Computed values

Compound & Symmetry & Theory & Result \\
\hline
Ti4Si & Ibam & r²SCAN & ρ_calc 4.47 g/cm3; energy relative to competing phases 100 meV atom⁻¹; cohesive energy per atom 5.01 eV per atom; electronic density of states at the Fermi level N(EF) 0.78 per eV per atom \\
Ti2CrSn4 & P4/mmm & r²SCAN & atomic volume 21.7 Å³ per atom \\